DFT results

Calculations on V_O in low-density a-InGaZnO4 (5.24 g/cm³) (sample #1 (168 atoms), Fermi level at the CBM, relative to ½O2) with HSE06 hybrid DFT (remark: a learned potential made the glass; not checked against measurements; corrected for the glass's own relaxation) yield a ΔE_f(min) + ΔE_m(long-range) for charge state +2 of 4.14 eV.